Simulation summary

* rhombohedral B2NP(11-20) surface [R3m, no. 160], 8.7 Å thick layer: HSE06 computed minimum direct energy gap 1.848 eV